Calculated properties

formula  case  theory  remark  estimated final outward KE of escaped SiF3 following a recoil of 5.412 eV [eV]  estimated final outward KE of escaped SiF3 following a recoil of 5.71 eV [eV]  estimated final outward KE of escaped SiF3 following a recoil of 6.037 eV [eV]
Si(100)(2×1) with H–Si–Si–H dimers after taking up 5.1 × 10¹⁴ HF/cm²  recoil ejection of SiF3 from the surface, outward momentum normal to the surface imparted to the entire SiF3 moiety, attached via 1 Si–Si bond with its Si lying 1.48 Å beneath the topmost atom, 1.18 nm² simulation cell, 0 K  r2SCAN molecular dynamics  not checked against measurements  0.03  0.27  0.78